Calculated properties

Bi1 Nb2 O8 Sb1 (Cm, No. 8)
functional: MGGAC
mean electron effective mass: 1.08 electron masses

Al1 As1 Ga2 Sb2 (Imm2, No. 44)
functional: DFT-PBEsol
mean electron effective mass: 0.04 electron masses

Cd1 Cl6 Rb2 Sn1 (R-3, No. 148)
functional: TASK
mean electron effective mass: 0.40 electron masses

As1 Ba2 O6 Y1 (Fm-3m, No. 225)
functional: DFT-r2SCAN
mean electron effective mass: 0.52 electron masses

B1 Ga3 In2 N6 (Pmm2, No. 25)
functional: DFT-HSE06
mean electron effective mass: 0.21 electron masses

Ba1 O8 Sr1 W2 (I-4, No. 82)
functional: DFT (LDA)
remark: doubtful
mean electron effective mass: 1.88 electron masses

Al1 In1 O3 (R3m, No. 160)
functional: DFT-r2SCAN
mean electron effective mass: 0.29 electron masses

N4 W1 Zn3 (I-42m, No. 121)
functional: DFT-HSE06
mean electron effective mass: 0.63 electron masses

As1 Ba1 Bi1 O6 (P312, No. 149)
functional: DFT-PBEsol
mean electron effective mass: 0.47 electron masses

Ag1 Al1 Se4 Si1 (I-4, No. 82)
functional: DFT-PBEsol
mean electron effective mass: 0.20 electron masses

Bi1 La3 Se3 (C2/m, No. 12)
functional: r2SCAN+D3(BJ)-ATM
mean electron effective mass: 0.47 electron masses

Br4 I2 Rb2 Se1 (C2/m, No. 12)
functional: DFT-r2SCAN
remark: doubtful
mean electron effective mass: 0.37 electron masses

B1 Ga2 In2 N5 (Imm2, No. 44)
functional: TASK
mean electron effective mass: 0.17 electron masses

Ag3AsS4 (silver thioarsenate) (I-42m, No. 121)
functional: DFT-PBEsol
remark: doubtful: the gap is so narrow that the bands may be inverted
mean electron effective mass: 0.06 electron masses

Br8 Sn1 Zr1 (P2, No. 3)
functional: optB88-vdW
mean electron effective mass: 1.82 electron masses

Al1 Ga1 In1 N3 (Cm, No. 8)
functional: DFT (LDA)
mean electron effective mass: 0.18 electron masses

In1 La1 Se2 (P2_1, No. 4)
functional: rMS-RPBEl
remark: doubtful: the gap is so narrow that the bands may be inverted
mean electron effective mass: 0.28 electron masses

Al5 In2 Sb7 (R3m, No. 160)
functional: r2SCAN+D4
remark: doubtful
mean electron effective mass: 0.23 electron masses

O6 Ru1 Sr1 Te1 (P312, No. 149)
functional: DFT-r2SCAN
remark: doubtful
mean electron effective mass: 2.66 electron masses

Ba1 Bi1 O6 Sr1 Ta1 (Cm, No. 8)
functional: DFT-r2SCAN
mean electron effective mass: 0.63 electron masses

Br1 Cl3 Cs2 F2 Se1 (Fmm2, No. 42)
functional: DFT-PBEsol
mean electron effective mass: 0.77 electron masses

Br1 Cs5 F3 H1 (Cm, No. 8)
functional: DFT-PBEsol
mean electron effective mass: 0.86 electron masses

Na2AcYTeS3 (Pm)
functional: DFT-PBEsol
mean electron effective mass: 0.55 electron masses

Bi1 Mg1 O3 (R-3, No. 148)
functional: WC
mean electron effective mass: 0.67 electron masses